r2SCAN+rVV10 gives Ag(111)/MnS(100) a shortest interatomic distance across the interface of 2.77 Å and an interface dipole of 0.58 eV.